Simulation summary

compound	space group	method	remark	heat of formation [eV atom⁻¹]
HfFe4Ge6	I-42m	r2SCAN	-	-0.02
Ba2SrIn	P4/mmm	r2SCAN	-	-0.30
MnFeAu8Zn6	I4/mmm	MACE-MPA-0 (machine-learned potential)	-	-0.14
NiZn2Al6	P-62m	MACE-MPA-0 (machine-learned potential)	-	-0.14
BaMgAg	P4/nmm	PBEsol	-	-0.20
Li3BiO4	I-43m	HSE06	-	-1.50
Ga4TeSe2S	P2/m	SG4	doubtful: it includes the strain energy of another functional's geometry	-0.46
Ba2Sr2Zn	I4/mmm	HSE06	-	-0.07
La4Pd3Rh	Cm	LAK	doubtful: it includes the strain energy of another functional's geometry	-0.79
Cu3PtCo4O8	R-3m	PBEsol	-	-0.93
Pd2Te2SeS	P3m1	rVV10	-	-0.29
CsBaIrH6	F-43m	HSE06	-	-0.58
Tl2Cu2HfS4	C2/m	PBEsol	-	-0.79
Zr3O	P-31c	PBEsol	-	-1.46
Ca4Bi3SbO14	C2/m	PBEsol	-	-1.90
CrTe3Se8	P-3m1	rev-vdW-DF2	-	-0.11
PtTa2Te6	C2/m	optPBE-vdW	doubtful: it includes the strain energy of another functional's geometry	-0.29
WPt9In2	P4/mmm	r2SCAN	-	-0.40
Zr2Ti4TaMoGe4	I4mm	r2SCAN	-	-0.58
MnSnSe4	C2/m	r2SCAN+rVV10	-	-0.53
Co2Pt2NiAl	P4mm	PET-OMat-S (machine-learned potential)	-	-0.25
Mn3Cr7FeSi5	R3m	PBEsol	doubtful	-0.21
MgHfBi	P4/nmm	PBEsol	-	-0.29
Zn2Al3GaSe4S4	P222	MS1	-	-0.92